Calculations on the Al–F complex (Al<sub>Ti</sub>–F<sub>O</sub>) in tetragonal strontium titanate in I4/mcm (charge: +1 e, spin: 1/2, site: O (coordination 4 Sr + 2 Ti, d<sub>avg</sub> = 2.49 Å), approx. symmetry: C1) with PBEsol on HSE06 geometries (remark: some of the distortion may be the host's own) yield a total aluminum spin population of -0.01 electrons, a total fluorine spin population of 0.00 electrons, a total oxygen spin population of 1.05 electrons, a total strontium spin population of -0.01 electrons and a total titanium spin population of -0.04 electrons.
With RPBE//rev-vdW-DF2, we obtain for the reaction Ir(EtCp)(cod)* → Ir(cyclo[CCH2CH2CHCHCH2CH2CH])(EtCp)* + H* on Ir(211) precovered with 7.7 NH per nm² (1.82 nm² cell, cod: 1,5-cyclooctadiene) (remark: the clean surface was searched harder than the layer; it binds differently on the clean surface) a TS energy shift, covered minus clean surface, gas-referenced of 2.72 eV.
With r²SCAN ΔSCF on r²SCAN+rVV10 geometries, we obtain for a surface Hf atom (bonded to 5 O, and to O of the adsorbate; 1.4 Å below the adsorbate-free surface's top heavy atom) beside reacted W(CO)6 (turned into C6H2NO6W (with NH2 from the slab, on Hf)) on aminated (001) surface of monoclinic HfO<sub>2</sub> with 3.8 bridging NH<sub>2</sub> and 3.8 bridging OH groups per nm² (coverage = 0.95/nm2) (remark: its lab check passed, but had no case like this; the surface is metastable, as it has a lower form; other products may be lower; less sure for a transition metal in a compound) a Hf 4f7/2 binding energy shift relative to the substrate peak of -0.07 eV, an initial-state part of BE(Hf 4f7/2) − BE(substrate Hf 4f7/2) of -0.18 eV and a Hf 4f7/2 XPS shift due to final-state effects, measured from the substrate's own peak of 0.11 eV.
With transition-state theory on r²SCAN+rVV10 with PBEsol's prefactor, we obtain for a single Pb adatom on the Pd(100) surface (remark: this method missed its lab check on barriers; the slab's magnetism may be an artefact; the prefactor is assumed, and may be tenfold off) a site-exchange rate per path with a top-layer atom, 25 °C of 8.4e-07 s⁻¹, a site-exchange rate per path with a top-layer atom, 100 °C of 0.0041 s⁻¹, a site-exchange rate per path with a top-layer atom, 250 °C of 65 s⁻¹ and a site-exchange rate per path with a top-layer atom, 400 °C of 14000 s⁻¹.
Calculations on the reaction Al* + 3 F* + 3 Hacnac(g) → Al vacancy + Al(acnac)3(g) + 3 HF(g) (acnac = 4-iminopent-2-en-2-olate) at a top Al atom (originally bonded to 5 F) on surface site with coordination number 5 on α-AlF<sub>3</sub>(01-12) (surface area of 1.92 nm² per cell) with ωB97M-V//r²SCAN+rVV10 (remark: r2SCAN+rVV10 missed its lab check on which materials etch) yield an overall ΔE per removed atom of 4.96 eV.
With r²SCAN molecular dynamics, we obtain for one impact of a neutral 5 eV H atom on bare W(110) surface (projectile launched perpendicular to the surface, aimed to miss top-layer tungsten by 0.87 Å and tungsten 2.1 Å deep by 0.84 Å, 0 K substrate, depths taken from the highest host atom, negative above it) (remark: one trajectory, not a mean; leaves out the loss to the electrons, which may be larger) a projectile d<sub>NN</sub> (t = 9.5 fs) of 1.46 Å, a projectile d<sub>NN</sub> (t = 11.5 fs) of 1.32 Å, a projectile d<sub>NN</sub> (t = 16.7 fs) of 1.58 Å, a projectile d<sub>NN</sub> (t = 21.9 fs) of 2.63 Å, a projectile d<sub>NN</sub> (t = 29.7 fs) of 3.38 Å and a projectile d<sub>NN</sub> (t = 35.8 fs) of 3.83 Å.
With DFT (r2SCAN), we obtain for a freestanding 3.95-nm-thick (111)-oriented thin film of Rh (rhodium) in Fm-3m (18-atomic-layer-thick film) (remark: this method missed its lab check on elements' work functions; magnetic here, unlike the bulk, perhaps spuriously) a work function of 5.13 eV.
Calculations on the band of the O-H stretch of hydrogen-bonded OH bonded to Si (one mode per cell) at the reacting site after the step O-HfCl3* + MeNH2 → O-HfCl2(NHMe)* + HCl (earlier: HfCl4 binds at O-H and loses Cl as HCl) on α-cristobalite SiO2(101) with 4.9 single silanols per nm² (1.6 nm² cell) with rev-vdW-DF2 (remark: the product may have lower forms) yield an average bond length for the stretching mode of 1.009 Å.
Calculations on the gas-phase protolysis WH2Cp2 + CH3C(O)OH → WH2(CH3C(O)O)Cp + CpH with transition-state theory with Eckart tunneling on r²SCAN-D4//ωB97X-D3(BJ) (remark: the same calculation in ωB97M-V missed its lab check on rates) yield a base-10 logarithm of the limiting high-pressure rate constant k<sub>∞</sub> in cm³ molecule⁻¹ s⁻¹ at 100 °C of -33.0, a base-10 logarithm of the limiting high-pressure rate constant k<sub>∞</sub> in cm³ molecule⁻¹ s⁻¹ at 200 °C of -29.2, a base-10 logarithm of the limiting high-pressure rate constant k<sub>∞</sub> in cm³ molecule⁻¹ s⁻¹ at 300 °C of -26.7 and a base-10 logarithm of the limiting high-pressure rate constant k<sub>∞</sub> in cm³ molecule⁻¹ s⁻¹ at 400 °C of -24.9.
With DFT (r2SCAN), we obtain for the Cd–F complex (Cd<sub>Ga</sub>–F<sub>i</sub>) in wurtzite gallium nitride (charge -1, C1 but nearly Cs symmetry, atom: the defect's F, with 3 Ga, 4 N and 1 Cd as neighbours) a largest eigenvalue of the on-site force-constant matrix (all other atoms held fixed) of 15.7 eV/Å², an on-site force constant along the intermediate principal axis (all other atoms fixed) of 13.1 eV/Å² and an on-site force constant along the softest direction (all other atoms fixed) of 7.66 eV/Å².
Calculations on the reaction Zn-O + H2O → Zn-OH + H-O of one molecule with one Zn-O bond in ZnSnO<sub>3</sub> (amorphous) (one typical site, d(Zn–O) = 2.06 Å, ∠Zn–O–X = 86°, 109° and 118° to this bond, attacked Zn coordination 4 O, leaving O coordination 3 Zn + 1 Sn) with r²SCAN on r²SCAN+rVV10 geometries (remark: the same calculation in r2SCAN+rVV10 missed its lab check on reaction energies; a learned potential made the glass; other bonds change too; the search is unsure in glasses with a metal) yield an energy of reaction from the separated gas molecule and glass, negative when energetically favored of 0.88 eV.
Calculations on HF-induced scission of the Si–O linkage of SiH<sub>3</sub>-OH in the aqueous phase (extra explicit waters: 3, etchant: 1 M, mechanism: associative) with ωB97M-V/C-PCM//B3LYP-D4 (remark: this method missed its lab check) yield a log10 of the Eyring rate constant per bond (s⁻¹) at 25 °C and 1 M etchant of 1.9.